DFT results

Si•(Si₂Ge) dangling bond near the HfO$_2$/SiO$_2$/Si$_{0.5}$Ge$_{0.5}$(001) interface with the Si$_{0.5}$Ge$_{0.5}$ held to the Si in-plane lattice, 0.6 Å into the Si$_{0.5}$Ge$_{0.5}$ from interface 4, lower (001) face of Si$_{0.5}$Ge$_{0.5}$ against SiO$_2$ | HISS (remark: one site in one model; the same calculation in HSE06 failed its lab check on Si and SiC) | 0/-1 CTL relative to the Si$_{0.5}$Ge$_{0.5}$ VBM: 0.59 eV
hydroxylated monoclinic HfO$_2$($\bar{1}$11), with 2.3 terminal OH and 2.3 bridging OH per nm², after replacing 1.5 OH per nm² by Cl, 1.31 nm² surface cell | r²SCAN+rVV10 | ⟨q$_{Bader}$⟩ before modification, surface Hf sites taking up 1 added Cl: 2.72 e | ⟨q$_{Bader}$⟩ after modification, surface Hf coordinated by 1 added Cl: 2.69 e | mean Hf–O back-bond length before modification, for back bonds that stay intact, surface Hf bonded to 1 of the added Cl: 2.174 Å | post-modification average Hf–O back-bond distance (unbroken bonds) at surface Hf sites with 1 added Cl: 2.147 Å
Si [Fd-3m], under a constant hydrostatic pressure of 4 GPa, in shear on (111) along [11-2], other stresses relaxed, stress and strain counted from the hydrostatic state | DFT (r2SCAN) | enthalpy of deformation (1.4% strain in shear): 0.7 meV/atom | enthalpy of deformation (3.5% strain in shear): 4.4 meV/atom | enthalpy of deformation (7% strain in shear): 17.1 meV/atom | enthalpy of deformation (10.5% strain in shear): 37.1 meV/atom | enthalpy of deformation (14% strain in shear): 62.7 meV/atom | enthalpy of deformation (17.5% strain in shear): 92.4 meV/atom
surface reaction SiI$_2$N(CH$_3$)$_2$_ads → N(CH$_3$)$_2$_ads + SiI$_2$_ads on NbSi$_2$(10$\bar{1}$2), Si termination | optB88-vdW//rev-vdW-DF2 (remark: not checked against measurements; the surface itself rearranges) | reaction energy at infinite separation of the adsorbed species: -0.10 eV
the aqueous equilibrium [Fe(C2H7O7P2)(H2O)4]²⁺ + H2O ⇌ [Fe(C2H6O7P2)(H2O)5]⁺ + H⁺, ligand, in any protonation state: 1-hydroxyethane-1,1-diphosphonate | ωB97M-V/SMD//B3LYP-D4 with 12 explicit outer waters (remark: this method missed its lab check; the method's mean absolute error on like measurements is 1.6 log units) | acid ionization constant (pK_a) at 25 °C: 2.4 | standard Gibbs free energy change for the reaction at 25 °C: 13.8 kJ mol⁻¹
antipolar o-HfO$_2$ (Pbca) with uncompensated V_O on 1.56% of O sites, Hf$_{32}$O$_{63}$ cell, energetically most favorable orientation of this phase when held to the polar phase's (111) plane at +2% equibiaxial strain | DFT (LDA) (remark: not checked against measurements) | shortest pseudocubic lattice parameter: 5.003 Å | pseudocubic lattice parameter b$_{pc}$, with a$_{pc}$ ≤ b$_{pc}$ ≤ c$_{pc}$: 5.028 Å | longest pseudocubic lattice parameter: 5.220 Å
GaInO$_4$Zn [No. 10], Al$_{\mathrm{Zn}}$-O$_{\mathrm{i}}$ associate, Ga/Zn row ordering, 0 charge state, spin-1/2, near-C1 symmetry | r²SCAN on HSE06 geometries (remark: this charge is never the stable one) | total aluminum spin population: -0.01 electrons | total gallium spin population: 0.00 electrons | total indium spin population: 0.00 electrons | total oxygen spin population: 1.00 electrons | total zinc spin population: 0.01 electrons
isolated neutral Mo–In atom pair, different orbitals for different spins, lowest state found | scalar-relativistic Hartree-Fock (remark: unlike r2SCAN's) | net number of unpaired spins at a separation of 0.35 Å: 5 | net number of unpaired spins at a separation of 0.45 Å: 5 | net number of unpaired spins at a separation of 0.7 Å: 3 | net number of unpaired spins at a separation of 0.8 Å: 3 | net number of unpaired spins at a separation of 0.9 Å: 3 | net number of unpaired spins at a separation of 1 Å: 3
amorphous In-Ga-Zn-O (In:Ga:Zn = 4:1:1), O atom (neighbours In at 2.17 Å (which has 6 O), In at 2.20 Å (6 O), In at 2.35 Å (6 O), In at 2.36 Å (5 O); 3.47 Å from the defect) at an O vacancy holding one H (charge -1; as H on metal; the missing O was bonded to 4 In; nearest metals In at 1.8 Å, In at 2.0 Å, In at 2.6 Å, In at 2.8 Å and In at 3.4 Å) | HSE06 on r²SCAN geometries (remark: such values missed their lab check; a learned potential made the glass; it may ionize in a larger cell; metals trap two of the electrons, and in HSE06 such forms are almost never as stable as charge +1) | ¹⁷O C_Q: 2.31 MHz | EFG tensor asymmetry: 0.78
(La, Mo) co-doped monoclinic HfO$_2$ (P21/c) with 6.25% La and 3.12% Mo on the cation sites, stress-free, Hf$_{29}$La$_2$MoO$_{64}$ SQS supercell, one configuration | DFT (LDA) (remark: not checked against measurements) | ΔE relative to the polar Pca2_1 phase: -26.6 meV per formula unit
CHOH* fragmentation step giving CH* + OH* on a CoSi$_2$(110) slab with an Co/Si mixed termination | r²SCAN+rVV10//rev-vdW-DF2 (remark: not checked against measurements) | reaction energy at infinite separation of the adsorbed species: -1.59 eV
In$_2$O$_3$ in the amorphous state, O atom (bonded to 3 In; 3.48 Å from the defect) at interstitial H (charge +1; as a hydroxyl; nearest metals In at 2.7 Å, In at 2.7 Å, In at 2.8 Å, In at 3.1 Å and In at 3.3 Å) | DFT (r2SCAN) (remark: not checked against measurements; a learned potential made the glass; includes a lasting rearrangement of the glass; without the cell's charged background, about 0.2 eV higher per unit of positive charge; with the core hole its sign may differ) | initial-state oxygen 1s core-electron binding energy minus its mean value in the film without defects: -0.31 eV | ΔE$_B$(O 1s, initial state) with respect to the same site in the defect-free cell: -0.30 eV
bare Ru(0001), N atom (bonded to 2 H and C, and to Ru of the surface) of intact adsorbed aniline, coverage 0.99 per nm² | r²SCAN ΔSCF on r²SCAN+rVV10 geometries (remark: its lab check passed, but had no case like this) | N 1s XPS peak position on a Fermi-referenced binding-energy scale calibrated with one measured line: 400.55 eV
amorphous In-Ga-Zn oxide (In:Ga:Zn = 2:1:2), O atom (neighbours Ga at 1.89 Å (which has 3 O), Zn at 2.04 Å (4 O), In at 2.13 Å (4 O), In at 2.46 Å (6 O); 2.41 Å from the defect) at an O vacancy (charge +1; the missing O was bonded to 1 In, 1 Ga and 1 Zn; nearest metals Ga at 1.8 Å, Zn at 1.9 Å, In at 2.4 Å, Zn at 3.3 Å and Zn at 3.4 Å) | HSE06 on r²SCAN geometries (remark: a learned potential made the glass; this form is never the stable one in HSE06) | l = 0 component of the spin population in the atom's PAW augmentation sphere: 0.005 electrons | α minus β p-electron population in the atom's PAW sphere: 0.059 electrons
CaAg2Ge2 [I4/mmm] | RPBE (remark: not checked against measurements) | Sharvin conductance per unit area through the (001) plane: 0.576 ×10¹⁵ S/m² | Sharvin conductance per unit area through the (100) plane: 0.408 ×10¹⁵ S/m² | Sharvin conductance per unit area through the (110) plane: 0.424 ×10¹⁵ S/m² | Sharvin conductance per unit area through the (101) plane: 0.438 ×10¹⁵ S/m² | Sharvin conductance per unit area through the (111) plane: 0.429 ×10¹⁵ S/m² | ⟨G/A⟩ in the ballistic limit, averaged over all plane normals: 0.472 ×10¹⁵ S/m²
amorphous SiO$_2$ surface with an OH density of 4.1 nm⁻², (cyclopentadienyl)tris(dimethylamido)hafnium adsorbed on a full inhibitor layer of pivalic acid (bound by tBuCOOH + OH* → C5H9O2* + H2O; 2.8 per nm²), less one molecule per cell,, at a gas pressure of 10 Pa, in a 1.45 nm² simulation cell | transition-state theory on optB88-vdW//r²SCAN+rVV10 (remark: not checked against measurements; one patch of a glass that a learned potential made; the slab has a lower form; with estimated vibrations) | log10 of the equilibrium site occupancy (fraction of sites) by the intact molecule at 250 °C, neglecting reactions: -2.7
gaseous SnMe3(SiMe3), name: trimethyl(trimethylsilyl)tin | ωB97X-D3(BJ) | vibrational zero-point energy: 5.996 eV
the Rh2Si-terminated MnP-type RhSi(101) / 2.6 O atoms per nm² / Rh2Si-terminated MnP-type RhSi(101) junction, listed from the bottom up, close-packed rows parallel, the two leads aligned | DFT (r2SCAN) (remark: an idealized interface; a lower structure may exist) | Bader charge per area on the O (positive = electron loss): -4.1 e/nm²
alpha-Al$_2$O$_3$, point defect Os$_{\mathrm{Al}}$, μ$_{tot}$(q = +3) = 2 μB, μ$_{tot}$(q = +2) = 3 μB | DFT (r2SCAN) (remark: one charge would lose its carrier to a band; from an extrapolated curve; such barriers missed their lab check, and real ones can be far lower) | Marcus hole-capture barrier, q = +2: 0.39 eV
gaseous MoEtCl, name: chloro(ethyl)molybdenum | ωB97M-V//ωB97X-D3(BJ) | ΔE$_{relax}$ (cation, neutral geometry → cation geometry): -0.19 eV | anion relaxation energy, E(rearranged minimum) − E(neutral geometry): -0.33 eV
tetragonal (P42/nmc) ZrO2 with Ge on 6.25% of the cation sites, clamped to the polar phase's (001) plane at +2% biaxial strain, in its own lowest orientation, one quasi-random Zr30Ge2O64 cell | r²SCAN+rVV10 (remark: the tetragonal cell is distorted, and is tetragonal only on average) | mass density: 5.814 g cm⁻³ | effective phonon frequency of the polar modes: 302 cm-1
isolated neutral Cr–Co atom pair, lowest electronic state found, relative to the separated-atom limit | scalar-relativistic PBE0 (remark: not checked against measurements) | E$_{int}$ at R = 1.1 Å: 32.63 eV | E$_{int}$ at R = 1.2 Å: 18.53 eV | E$_{int}$ at R = 1.3 Å: 10.76 eV | E$_{int}$ at R = 1.4 Å: 6.588 eV | E$_{int}$ at R = 1.5 Å: 4.072 eV | E$_{int}$ at R = 1.6 Å: 2.689 eV
the aqueous conversion of [Sc(OH)4(H2O)2]⁻ (distorted octahedral, singlet) to [Sc(OH)4(H2O)]⁻ (trigonal bipyramidal, singlet), balanced by liquid water | ωB97M-V/SMD//B3LYP-D4 with no outer waters (remark: not checked against measurements) | standard Gibbs energy difference (products − reactants) at 25 °C: -15.8 kJ mol⁻¹
one F atom replacing one O atom in amorphous In-Ga-Zn oxide (In:Ga:Zn atomic ratio 1:1:4), E$_F$ − E$_{CBM}$ = 0, vs. ½F$_2$ and ½O$_2$ | DFT (r2SCAN) (remark: a learned potential made the glass; not checked against measurements; some of its traps are shallow in r2SCAN, and may ionise in a larger cell) | SD of E$_{form}$ over sites (charge state -1): 0.46 eV
Ru(CO)$_4$⁻ formation through loss of neutral NH$_3$ in DEA to gaseous Ru(CO)$_4$(NH$_3$) | PBE0-D3(BJ)//ωB97X-D3(BJ) (remark: not checked against measurements) | E$_{th}$ (thermochemical, 0 K): -1.02 eV
the third intermediate in the aqueous cleavage of the Si-O bond of SiF2-O in the ring SiF2O(SiH2O)4 (a cluster model of SiO2) by water, 3 further explicit waters, in pure water, associative path; at this point: adduct | B3LYP-D4/C-PCM | Si(central)–O(leaving) bond length: 1.884 Å
the reaction WOI4* → WI4* + O* on Si-terminated tetragonal WSi2(112) | RPBE//rev-vdW-DF2 (remark: this method puts whole depositions too far uphill; the surface itself rearranges) | reaction energy at infinite separation of the adsorbed species: 0.11 eV
one Ni atom on free-standing single-layer h-BN with a tetravacancy (one N and its three neighbours) having 6 H-terminated rim atoms, one H each, adatom at its adsorption site, supercell with 74 sheet atoms | r²SCAN+rVV10 | energy of the highest occupied state referenced to the atom-side vacuum level: -4.24 eV | lowest unoccupied level relative to vacuum on the atom side: -2.89 eV
gas-phase dissociation Hf(NMe2)2(OEt)⁺ → Hf(NMe2)(OEt)⁺ + NMe2 | ωB97M-V//ωB97X-D3(BJ) (remark: not checked against measurements) | fragmentation energy at 0 K: 4.20 eV
H$_3$PO$_4$-assisted hydrolysis of the Si–N bond in the silicon nitride cluster model Si(OH)$_2$F-NHSiH$_3$ in aqueous solution, 3 extra explicit H2O, [etchant] = 1 M, associative pathway | LC-ωPBE-D3(BJ)/SMD//B3LYP-D4 (remark: this method missed its lab check) | Gibbs free energy of association of the separated reactants into the reactant complex at 25 °C: 27.1 kJ mol⁻¹ | activation free energy from the separated reactants to the first transition state (Si–O bond formation) at 25 °C: 38.9 kJ mol⁻¹ | relative free energy ΔG of the adduct IM1 at 25 °C (separated reactants taken as zero): 36.9 kJ mol⁻¹ | Gibbs energy ΔG of transition state 2 (transfer of hydrogen) relative to the infinitely separated reactants at 25 °C: 37.5 kJ mol⁻¹ | second-intermediate free energy referenced to the free reactants (adduct, 25 °C): 32.3 kJ mol⁻¹ | G$_{rel}$ of the 3rd intermediate (adduct, T = 25 °C, zero at isolated reactants): 3.8 kJ mol⁻¹
gaseous InMe2(CH2Ph), name: (benzyl)dimethylindium | ωB97X-D3(BJ) | Hirshfeld charge of the indium atom: 0.58 e | net charge on each methyl ligand from Hirshfeld population analysis: -0.19 e | Hirshfeld charge on the benzyl ligand: -0.20 e
the reaction BH3* + Cl* → BH2* + HCl* on Rh(211) | RPBE//rev-vdW-DF2 (remark: probably too high; no saddle, and the path may rise further; a reactant or product has no intact minimum) | ΔE$_{max}$ of the proposed path vs. separately adsorbed reactants: 1.62 eV